Simulation summary

1. amorphous SiO2 with 4.1 OH per nm², C atom (in a molecule with no bond to the surface; bonded to 3 H and S) of intact adsorbed MeSO3H, coverage 0.69 per nm²: HSE06 ΔSCF on r²SCAN+rVV10 geometries (remark: not checked against measurements; one small patch, and a learned potential made the glass; the surface is metastable, as it has a lower form) core-level C 1s binding-energy shift (relative to C bonded to 3 H and S in gaseous MeSO3H) -1.21 eV
2. CHNH adsorbed on the (10-12) facet of TaSi2 with Si as the terminating layer: r²SCAN+rVV10//rev-vdW-DF2 (remark: the same calculation in rev-vdW-DF2 missed its lab check) formation energy (against CH4(g), NH3(g) and H2(g)) 1.00 eV